Calculations on migration of the Ni interstitial in MgO (magnesium oxide) (path: the lowest for long-range travel, charge 0) with r2SCAN (remark: not checked against measurements) yield an E_mig of 0.56 eV, a volume of migration, defined as +∂Em/∂p of -0.7 Å3, a rate of change of the diffusion barrier with equibiaxial tensile strain in the (001) plane, lowest value over orientations of -33 meV/%, a strain derivative of the migration barrier for biaxial strain in the (001) plane (tensile positive), maximum over orientations of 97 meV/%, a lower limit over orientations of the slope of hopping barrier versus tensile strain, uniaxial loading along [110] of -37 meV/% and a max. dE_m/dε over orientations (uniaxial stress ∥ [110], tensile ε > 0) of 73 meV/%.